Computed values

InGaZnO4 (amorphous), 13 non-hydroxyl O atoms (those within 4 Å of the defect) at interstitial H (charge -1; as a hydroxyl; nearest metals Zn at 2.4 Å, Zn at 2.4 Å, Zn at 2.5 Å, In at 2.7 Å and Ga at 2.8 Å)
functional: r²SCAN
remark: not checked against measurements; a learned potential made the glass; metals trap two of the electrons, and in HSE06 such forms are almost never as stable as charge +1; includes a lasting rearrangement of the glass; without the cell's charged background, about 0.2 eV higher per unit of positive charge
mean initial-state chemical shift in O 1s binding energy with respect to the same sites in the defect-free host: 0.00 eV